DFT results

r2SCAN meta-GGA predicts that O impurity at the Σ9 (221)[1-10] symmetric tilt grain boundary in body-centered cubic Mo (1 solute atom per 0.89 nm²) (remark: not checked against measurements) has a surface segregation energy from an interstitial site in bulk Mo, solute at its most stable site on either fracture surface (negative if bound) of -3.98 eV.